Computed values

- uncovered TiN(100) compared with amorphous SiO2 having an OH density of 4.1 nm⁻², initial uptake of bis(cyclopentadienyl)ruthenium after the inhibitor acetylacetone (enol) (100 Pa; a layer with a one-molecule gap in each cell wherever it stays), at 10 Pa precursor: transition-state theory on rev-vdW-DF2//r2SCAN+rVV10 (no better than guessing on published processes) (remark: this method missed its lab check on sticking probabilities; first steps on ideal surfaces, not a film's selectivity; one patch of a glass that a learned potential made; the limits are for a further step that takes 1 s or no time; the slab has a lower form; this approach missed its lab check on selectivity; uptake on TiN(100) may be too low) lower limit of lg(r_TiN(100)/r_SiO2) at 150 °C -17.4, lower limit of lg(r_TiN(100)/r_SiO2) at 250 °C -17.3, lower limit of lg(r_TiN(100)/r_SiO2) at 350 °C -17.1, upper limit of log10 of the uptake rate on TiN(100) over that on SiO2 at 150 °C -9.2, upper limit of log10 of the uptake rate on TiN(100) over that on SiO2 at 250 °C -8.2, upper limit of log10 of the uptake rate on TiN(100) over that on SiO2 at 350 °C -7.5